RPBE gives lattice diffusion of N in fcc Cu (remark: the same calculation in r2SCAN missed its lab check) a migration energy of the N interstitial of 0.86 eV. DFT-PBEsol gives N diffusion along the coincidence-site-lattice interface between Mo(110) and Ru(0001) (coincidence lattice with 15:16 surface cells, θ = 24.7°, ε(Ru) = 3%, 0.9%) (remark: the same calculation in r2SCAN missed its lab check; an idealized interface) an interstitial N E_m ∥ [-111] of 1.30 eV and an interstitial N E_m ∥ [1-12] of 1.30 eV.